formula  symmetry  system  method  remark  substitution energy [eV]
MgCdZnO3  Cm  In substituting for Zn, 1 in 6  r2SCAN+rVV10  doubtful: it includes the strain energy of another functional's geometry  0.38